| Compound | Symmetry | System | Theory | Remark | Result |
|---|---|---|---|---|---|
| Mg2SiO4 | Fd-3m | Sc substituting for Mg, 1 in 8 | r2SCAN+rVV10 | - | net spin moment of the cell 1 μB; largest spin moment on one atom 0.464 μB |
| cesium lithium aluminum chloride Cs<sub>2</sub>LiAlCl<sub>6</sub> | Fm-3m | substitutional lead impurity at the aluminum site (PbAl), 1 in 4 | GGA-PBEsol | - | net spin moment of the cell 0.982 μB; largest spin moment on one atom 0.201 μB |
| Co-Ni-Cu-Al compound CoNi<sub>2</sub>CuAl<sub>4</sub> | P4mm | neutral copper monovacancy (VCu), 32-atom cell | HLE17 | doubtful | net spin moment of the cell 2.612 μB |
| lanthanum nickel oxide LaNi<sub>2</sub>O<sub>4</sub> | C2/c | substitutional zirconium impurity at the lanthanum site (ZrLa), 1 in 4 | HLE17 | - | net spin moment of the cell 3.004 μB; largest spin moment on one atom 0.433 μB |
| BaHfV2O8 | P-3m1 | W substituting for V, 1 in 6 | r2SCAN meta-GGA | - | net spin moment of the cell 1 μB; largest spin moment on one atom 0.167 μB |
| BiAsSe<sub>3</sub> | R3m | substitutional silicon impurity at the arsenic site (SiAs), 1 in 7 | AK13 | - | net spin moment of the cell 1 μB; largest spin moment on one atom 0.302 μB |
| tungsten chromium nitride W<sub>5</sub>CrN<sub>6</sub> | P3m1 | neutral tungsten monovacancy (VW) (site 5 of 5), 48-atom cell | DFT-LDA | doubtful | net spin moment of the cell 6.045 μB |
| In3AlAs4 | P-4m2 | neutral In-on-As antisite (next to 2 Al and 2 In), 32-atom cell | r2SCAN meta-GGA | doubtful | net spin moment of the cell 0.222 μB; largest spin moment on one atom 0.033 μB |
| cesium europium fluoride CsEuF<sub>3</sub> | Pm-3m | substitutional lanthanum impurity at the europium site (LaEu), 1 in 8 | GGA-PBEsol | - | net spin moment of the cell 49.28 μB; largest spin moment on one atom 6.755 μB |
| nickel chromium titanium oxide NiCr<sub>2</sub>TiO<sub>6</sub> | R3 | neutral antisite titanium on the chromium sublattice (TiCr) (site 1 of 2), 40-atom cell | SCAN+rVV10 | - | net spin moment of the cell 14 μB; largest spin moment on one atom 2.887 μB |
| 15R-ZnS | - | substitutional carbon impurity at the sulfur site (CS) (site 4 of 5), 20% C | GGA-PBEsol | doubtful: the moment doesn't fit the electron count, so bands are partly filled on this k-mesh | net spin moment of the cell 0.546 μB; largest spin moment on one atom 0.216 μB |
| magnesium zinc sulfide MgZn<sub>2</sub>S<sub>3</sub> | Pmn2<sub>1</sub> | substitutional antimony impurity at the sulfur site (SbS) (next to 1 Mg and 3 Zn), 1 in 12 | GGA-PBEsol | doubtful | net spin moment of the cell 0.333 μB; largest spin moment on one atom 0.076 μB |